DFT results

Compound  System  Theory  Remark  ¹⁷O C_Q [MHz]
low-density a-InGaZnO₄ model with ρ = 5.24 g·cm⁻³  O atom (bonded to 3 In and 1 Ga; 3.30 Å from the defect) at an O vacancy (charge 0; the missing O was bonded to 2 Ga and 1 Zn; nearest metals Zn at 1.5 Å, Ga at 1.5 Å, Ga at 2.6 Å, In at 3.3 Å and In at 3.8 Å)  LAK on r²SCAN geometries  such values missed their lab check; a learned potential made the glass; includes a lasting rearrangement of the glass  1.11